crystal  space group  case  method  remark  result
methylated amorphous SiO2 with 2.8 Si-CH3/nm² and 1.4 OH/nm² (model of SiOCH)  -  MoOF4 adsorbed, 1.45 nm² supercell, gas pressure 10 Pa  transition-state theory on ωB97M-V//r²SCAN+rVV10  not checked against measurements; one patch of a glass that a learned potential made; the slab may have a lower form  log10 θeq of the intact molecule at 250 °C, neglecting reactions -5.2
reaction Ti(cyclo[CCHCHCHCH])* → Ti* + cyclo[CCHCHCHCH]* on Si-terminated C49-TiSi2(021) (axes a < c < b)  -  -  rev-vdW-DF2  this method puts whole depositions too far uphill  ΔE of reaction with adsorbates at infinite separation 1.42 eV
[Ru(H2O)6]³⁺(aq) + Br⁻(aq) ⇌ [RuBr(H2O)5]²⁺(aq) + H2O  -  -  PBE0-D3(BJ)/SMD//B3LYP-D4 with no outer waters  the same calculation in ωB97M-V/SMD missed its lab check; the method's mean absolute error on like measurements is 8.8 log units  log10 of the stability constant at 25 °C 13.6
clean molybdenum (110) surface  -  reaction [C6H5O]* + MoO2Cl2 → Cl* + [C6H5O]MoO2Cl* at a full inhibitor layer of phenol (bound by phenol → C6H5O* + ½ H2; 2.6 per nm²), 1.54 nm² periodic slab model  rev-vdW-DF2//r²SCAN+rVV10  not checked against measurements; the top may be a constrained point on the way into the layer  ETS − E(separated reactants) 0.41 eV
clean tungsten (110) surface  -  reaction [C2H6N]* + Hf(NEtMe)4 → NEtMe* + [C2H6N]Hf(NEtMe)3 (Hf(NEtMe)4 = tetrakis(ethylmethylamido)hafnium) at a full inhibitor layer of bis(dimethylamino)dimethylsilane (bound by SiMe2(NMe2)2 → SiC4H12N* + C2H6N*; 1.3 per nm²), 1.48 nm² periodic slab model  r²SCAN+rVV10  not checked against measurements; from a constrained structure, not a true saddle  ETS − E(separated reactants) 2.30 eV; reaction barrier from the adsorbed state 3.15 eV
InGaZnO4 (amorphous, low density, 5.53 g/cm³)  -  O atom (bonded to 2 Ga; 2.83 Å from the defect) at interstitial H (charge -1; as H on metal; nearest metals Ga at 1.5 Å, Ga at 2.5 Å, Ga at 2.6 Å, Zn at 3.2 Å and Ga at 3.4 Å)  LAK on r²SCAN geometries  such values missed their lab check; a learned potential made the glass; usually not the lowest form at this charge; includes a lasting rearrangement of the glass  C_Q(¹⁷O) -6.26 MHz
IrAl deposition on IrAl(110) (Al/Ir termination) by two-step thermal ALD with IrCl(CO)3 dosed before AlH3(N(CH3)3)  -  doses: 10 Pa for 2 s then 100 Pa for 10 s, with 5 s purges  a mean-field microkinetic model on RPBE//rev-vdW-DF2 (worse than guessing on published processes)  this model missed its lab check; growth from the precursor alone may be false; the model has no sink for the precursor's carbon, so any that stays limits growth; saturation is unsure, as dense layers rebuild the surface; growth, off the film's composition, with solid C favoured; the co-reactant alone keeps depositing its own metal  net Al deposition per ALD cycle at 100 °C 2.4 atoms/nm²; net Ir deposition per ALD cycle at 100 °C 0.26 atoms/nm²
reaction AlH(N(CH3)2)2* → Al(N(CH3)2)2* + H* on Al/Sc-terminated Al3Sc(111)  -  -  r²SCAN+rVV10//rev-vdW-DF2  the same calculation in rev-vdW-DF2 missed its lab check  energy barrier for the surface reaction from the adsorbed initial state 0.32 eV; transition-state energy relative to the gas-phase reactant -1.92 eV
diamond cubic silicon  Fd-3m, no. 227  germanium–vacancy pair (Ge_Si–V_Si), spin-polarized, total moment 0 μB at charge state 0 and 1 μB at charge state -1, not the lowest-energy structure but a metastable one at charge state -1  HISS  the spin is unsure; this method missed its lab check  transition level ε(0/−) measured from the VBM 0.88 eV; transition level ε(0/−) measured down from the CBM 0.54 eV
acid–base equilibrium [Ga(C2H3N3)(H2O)5]³⁺ ⇌ H⁺ + [Ga(C2H3N3)(OH)(H2O)4]²⁺ in aqueous medium  -  ligand, in any protonation state: 1,2,4-triazole  r²SCAN-D4/SMD//B3LYP-D4 with no outer waters and a literature proton hydration energy  the same calculation in ωB97M-V/SMD missed its lab check; the method's mean absolute error on like measurements is 4.0 log units  ionisation constant pKa at 25 °C -3.2
TaNF2(a) → TaF2(a) + N(a) step on an ε-TaN(10-11) slab terminated by N  -  -  optB88-vdW//rev-vdW-DF2  the same calculation in rev-vdW-DF2 missed its lab check; the saddle has no imaginary mode on a rigid slab  energy barrier for the surface reaction from the adsorbed initial state 1.38 eV
C at the Σ13 (431)[-111] symmetric tilt grain boundary in fcc Cu  -  one solute atom per 0.98 nm²  r2SCAN meta-GGA  not checked against measurements  E_seg^FS (interstitial site in bulk Cu → most stable site on either fracture surface, negative = bound) -0.71 eV
hexagonal gallium(III) nitride  -  native nitrogen interstitial (N_i), charge +1, spin 1, about Cs symmetry, nucleus: Ga with 4 N at 1.90 to 1.96 Å, 1.96 Å from the atom with the most spin  HSE06 hybrid DFT  -  ⁶⁹Ga nuclear quadrupole coupling eQV_zz/h 44.2 MHz; asymmetry parameter of the electric-field-gradient (EFG) tensor 0.26; net unpaired spin inside the atomic Voronoi polyhedron 0.033 electrons; atomic s spin population ρs (PAW sphere) 0.006 electrons; net p-electron spin within the atom's projector augmented-wave sphere 0.026 electrons; integrated d spin density inside the atomic PAW sphere 0.012 electrons
corundum (aluminium oxide)  -  vanadium-on-aluminum substitution, q = -1, S = 3/2, without phonon–carrier scattering, orientational average  HSE06 (partly with r²SCAN force constants) + T-matrix and Boltzmann transport  the same calculation in r2SCAN missed its lab check on dopants that give free carriers; the defect's scattering is probably a little low; leaves out scattering by the defect's spin or reorientation  n_defect for a 10% reduction in κL at 300 K 8.8e+19 per cm³
amorphous HfO2 network  -  one Kr atom, at the migration bottleneck of one model cell, inside a ring containing 6 Hf and 6 O, centre 0.51 Å from the nearest atom of the guest-free glass, minimum guest–host distance 2.55 Å (Kr–Hf)  rev-vdW-DF2 on r²SCAN+rVV10 geometries  not checked against measurements; a learned potential made the glass; bonds of the glass change; one of the path's saddles is unconfirmed, so the barrier may be too low; a lower path may be missing  bottleneck energy of the easiest permeation path through the glass, relative to the permeant in vacuum 6.41 eV; percolation barrier for diffusion through the glass, measured from the deepest site 3.30 eV
tantalum disilicide (TaSi2)  P6_222, no. 180  0.2 atomic percent excess tantalum  r²SCAN + dilute-defect thermodynamics  this method missed its lab check on diffusion in compounds; a lower path may exist  effective activation energy for Ta-vacancy-mediated diffusion in the basal plane at 300 °C (formation + migration) 9.49 eV; effective activation energy for diffusion in the basal plane via the Si antisite-vacancy pair at 300 °C (formation + migration) 14.93 eV; in-plane (⟂ c) effective diffusion activation energy at 300 °C, divacancy mechanism, including formation and migration terms 7.90 eV; Ea,eff(Ta_i, basal, 300 °C), formation + migration 5.94 eV
clean ruthenium (0001) surface  -  reaction [C2F3O2]* + HfCl4 → Cl* + [C2F3O2]HfCl3* at a full inhibitor layer of CF3COOH (bound by CF3COOH → C2O2F3* + ½ H2; 6.3 per nm²), 1.57 nm² supercell, gas pressure 10 Pa  transition-state theory on optB88-vdW//r²SCAN+rVV10  not checked against measurements; a higher saddle may lie on the way; from a constrained structure, not a true saddle; with estimated vibrations  common logarithm of the net per-site reaction rate in s⁻¹ at 150 °C, competition from other reactions ignored -22.0; common logarithm of the net per-site reaction rate in s⁻¹ at 250 °C, competition from other reactions ignored -18.0; common logarithm of the net per-site reaction rate in s⁻¹ at 350 °C, competition from other reactions ignored -15.2
Sn adatom on a free-standing 1H-MoSe2 monolayer with a V_Se2 column vacancy (top and bottom Se of the same column missing)  -  -  rev-vdW-DF2 on r²SCAN+rVV10 geometries  the same calculation in r2SCAN+rVV10 missed its lab check  maximum binding energy over all sites, relative to the free atom (positive = bound) 3.09 eV; transition-state energy for penetration relative to the free atom -0.55 eV; relative energy of the deepest site (zero: adatom on pristine sheet) -1.98 eV; saddle-point energy for permeation through the sheet, relative to an adatom on the pristine sheet 0.56 eV
beta-Si3N4  P63/m  C on Si's site next to a vacancy of Si, charge 0, spin 1, about C1 symmetry, nucleus: Si with 4 N at 1.70 to 1.80 Å, 1.7 Å from the atom with the most spin  PBEsol on HSE06 geometries  the ground state is unsure; the isotropic part lacks core polarization  isotropic ²⁹Si hyperfine parameter A_iso 11.2 MHz; anisotropic HF interaction constant b for ²⁹Si (defined by A∥ = a + 2b) -0.73 MHz
cubic ZrO2 (111) slab model (space group P-43m, 5 cation layers, no substrate)  -  at +3% biaxial strain, bare, held to its symmetry  r²SCAN+rVV10  not checked against measurements; keeps its phase only while its symmetry is held  mean nearest-neighbor cation–anion distance in cation layer 1 from the polarization's positive face 2.188 Å; mean nearest-neighbor cation–anion distance in cation layer 2 from the polarization's positive face 2.181 Å; mean nearest-neighbor cation–anion distance in cation layer 3 from the polarization's positive face 2.189 Å; mean nearest-neighbor cation–anion distance in cation layer 4 from the polarization's positive face 2.184 Å; mean nearest-neighbor cation–anion distance in cation layer 5 from the polarization's positive face 2.178 Å
substrate-free Hf0.5Zr0.5O2 film 6 cation layers thick, cut parallel to the (001) plane of the tetragonal P42/nmc crystal  -  indexed with a = 3.6 Å, b = 3.6 Å, c = 5.2 Å, alternating Hf/Zr layers, coverage of 2 H2O per 26 Å² surface cell on each side  one-shot HSE06 on r²SCAN+rVV10 orbitals and geometries  not checked against measurements; it may have no barrier to the lower form; sensitive to the arrangement of H; only metastable; the k-mesh can miss a band edge  electron affinity from the bulk CBM, averaged over both surfaces 1.28 eV